Simulation summary

| compound | space group | case | theory | remark | E_vac − EF [eV] |
|---|---|---|---|---|---|
| La₅P₄S(110) surface | No. 139 | 11.9 Å thick | r2SCAN+SOC | - | 2.95 |
| V₄SiSb₂(101) surface | No. 140 | 10.5 Å thick | r2SCAN+D3(BJ) | - | 4.29 |
| Y₂PdCuAl₄(010) surface | No. 38 | 8.5 Å thick | AM05 | - | 3.55 |
| AuAgIn | P4/nmm | (001) surface, 8.7 Å film | r2SCAN | doubtful | 4.55 |
| NiSb₂(001) surface | No. 205 | 12.4 Å thick | HSE06 | - | 4.00 |
| Ti₆RuFe(100) surface | No. 139 | 6.3 Å thick | r2SCAN | - | 4.19 |
| ScCoH₃(100) surface | No. 63 | 5.2 Å thick | HSE06 | doubtful | 2.59 |
| BaAuIn₂Si(100) surface | No. 107 | 4.6 Å thick | HSE06 | - | 3.59 |
| LaSc₅Zn₄ | - | (101) film, approximately 10 Å thick, indexed in the unit cell of the ordered structure | vdW-DF2 | - | 3.83 |
| V3Ir | Fm-3m | (110) surface, 8.4 Å film | PBEsol | - | 4.85 |
| Sc6ZnBi2 | P-62m | (10-10) surface, 20.2 Å film | HSE06 | - | 3.34 |
| ScTiP(001) surface | No. 129 | 14.1 Å thick | HSEsol | - | 2.44 |
| RhPtPd₂Ga₂ | - | (110) film, ~7 Å thick, indexed on the ordered crystal's axes, outermost Ga replaced by Al | r2SCAN | - | 4.65 |
| HfNiP(11-20) surface | No. 194 | 7.4 Å thick | PBEsol | - | 4.17 |
| RhPt(10-11) surface | No. 166 | 7.0 Å thick | r2SCAN+SOC | - | 5.33 |
| ZrPt₆Zn₅(010) surface | No. 65 | 18.0 Å thick | PBEsol | - | 4.83 |
| SmNi₂Si₂(100) surface | No. 139 | 4.0 Å thick | r2SCAN+SOC | - | 3.87 |
| AgCu₃(110) surface | No. 123 | 9.5 Å thick | LDA | - | 4.65 |
| Pd₂ZnIn₂ | - | (100) film, ~10 Å thick, indexed on the ordered crystal's axes, outermost In replaced by Tl | HSE06 | - | 4.33 |
| Ta₃C₂(10-11) surface | No. 167 | 9.0 Å thick | LDA | - | 4.00 |
| W₂ReS₄Se₂ | No. 8 | sheet, N = 2 layers | rVV10 | doubtful | 4.30 |
| PtGaGe(110) surface | No. 216 | 8.4 Å thick | HSE06 | - | 4.83 |
| CaLaS₂ | - | (110) film, approx. thickness: 12 Å, orientation: {100} (parent cubic basis) | r2SCAN | - | 1.81 |
| Sr₂Ag(001) surface | No. 12 | 15.0 Å thick | PBEsol | - | 2.54 |